Simulation summary

a-In-Zn-O (cation ratio In:Zn = 1:1), O atom (neighbours In at 2.01 Å (which has 5 O), Zn at 2.08 Å (4 O), In at 2.12 Å (6 O), In at 2.38 Å (6 O)), defect-free, quenched sample 2, 1 eV broadening, energy scale calibrated to ZnO's measured peak by r2SCAN with a full core hole (remark: not checked against measurements; a learned potential made the glass) => O K-edge σ_abs at peak 1 of 3 0.90 Mb, oxygen K-edge photoabsorption cross section at peak 2 of 3 0.84 Mb, absolute height of the 3rd of 3 oxygen K-edge absorption peaks 0.38 Mb
a-In-Ga-O (cation ratio In:Ga = 3:1), O atom (neighbours In at 2.17 Å (which has 4 O), In at 2.20 Å (6 O), In at 2.21 Å (5 O), In at 2.42 Å (5 O); 2.63 Å from the defect) at an O vacancy (charge 0; the missing O was bonded to 3 In; nearest metals In at 1.8 Å, In at 2.2 Å, In at 2.3 Å, In at 2.8 Å and Ga at 3.8 Å), 1 eV broadening, energy scale calibrated to ZnO's measured peak by r2SCAN with half a core hole (remark: not checked against measurements; a learned potential made the glass) => O K-edge σ_abs at peak 1 of 4 1.03 Mb, oxygen K-edge photoabsorption cross section at peak 2 of 4 0.85 Mb, absolute height of the 3rd of 4 oxygen K-edge absorption peaks 0.88 Mb, σ_peak (O K-edge, peak 4 of 4) 0.40 Mb
amorphous mixed oxide of indium, gallium and zinc in the atomic proportions 1:3:2, O atom (of a hydroxyl; neighbours Ga at 1.97 Å (which has 4 O), Zn at 2.00 Å (4 O), Zn at 2.08 Å (4 O); H at 1.013 Å; 1.01 Å from the defect) at interstitial H (charge +1; as a hydroxyl; nearest metals Ga at 2.5 Å, Zn at 2.6 Å, Zn at 2.6 Å, Zn at 2.7 Å and Zn at 2.7 Å), 1 eV broadening, energy scale calibrated to ZnO's measured peak by LAK with a full core hole on r2SCAN geometries (remark: not checked against measurements; a learned potential made the glass) => O K-edge σ_abs at peak 1 of 2 1.05 Mb, oxygen K-edge photoabsorption cross section at peak 2 of 2 1.31 Mb
amorphous mixed oxide of indium, gallium and zinc in the atomic proportions 5:1:6, O atom (neighbours Ga at 1.83 Å (which has 4 O), Zn at 2.05 Å (4 O), Zn at 2.08 Å (5 O), In at 2.25 Å (6 O)), defect-free, quenched sample 2, 1 eV broadening, energy scale calibrated to ZnO's measured peak by LAK with a full core hole on r2SCAN geometries (remark: not checked against measurements; a learned potential made the glass) => O K-edge σ_abs at peak 1 of 2 0.99 Mb, oxygen K-edge photoabsorption cross section at peak 2 of 2 1.06 Mb
a-In-Zn-O (cation ratio In:Zn = 1:3), O atom (neighbours Zn at 1.93 Å (which has 4 O), Zn at 1.98 Å (4 O), Zn at 2.05 Å (4 O), In at 2.22 Å (6 O); 2.14 Å from the defect) at an O vacancy (charge +2; the missing O was bonded to 3 In and 1 Zn; nearest metals Zn at 1.7 Å, In at 2.6 Å, In at 2.7 Å, In at 2.8 Å and Zn at 3.2 Å), 1 eV broadening, energy scale calibrated to ZnO's measured peak by LAK with a full core hole on r2SCAN geometries (remark: not checked against measurements; a learned potential made the glass; includes a lasting rearrangement of the glass) => O K-edge σ_abs at peak 1 of 2 0.90 Mb, oxygen K-edge photoabsorption cross section at peak 2 of 2 0.54 Mb
amorphous Ga2O3, O atom (neighbours Ga at 1.86 Å (which has 5 O), Ga at 1.90 Å (5 O), Ga at 1.92 Å (5 O)), defect-free, quenched sample 1, 1 eV broadening, energy scale calibrated to ZnO's measured peak by r2SCAN with half a core hole (remark: not checked against measurements; a learned potential made the glass) => O K-edge σ_abs at peak 1 of 3 1.30 Mb, oxygen K-edge photoabsorption cross section at peak 2 of 3 1.02 Mb, absolute height of the 3rd of 3 oxygen K-edge absorption peaks 1.01 Mb
InGaZnO4 in a low-density amorphous state at 5.53 g/cm³, O atom (neighbours Ga at 1.90 Å (which has 4 O), Zn at 2.03 Å (4 O), Zn at 2.05 Å (4 O), Zn at 2.08 Å (4 O)), defect-free, quenched sample 3, 1 eV broadening, energy scale calibrated to ZnO's measured peak by r2SCAN with a full core hole (remark: not checked against measurements; a learned potential made the glass) => O K-edge σ_abs at peak 1 of 2 1.20 Mb, oxygen K-edge photoabsorption cross section at peak 2 of 2 0.76 Mb
amorphous mixed oxide of indium, gallium and zinc in the atomic proportions 1:3:6, O atom (neighbours Zn at 1.98 Å (which has 4 O), Zn at 2.01 Å (3 O), Zn at 2.03 Å (4 O), In at 2.09 Å (4 O)), defect-free, quenched sample 1, 1 eV broadening, energy scale calibrated to ZnO's measured peak by r2SCAN with half a core hole (remark: not checked against measurements; a learned potential made the glass) => O K-edge σ_abs at peak 1 of 2 1.36 Mb, oxygen K-edge photoabsorption cross section at peak 2 of 2 0.51 Mb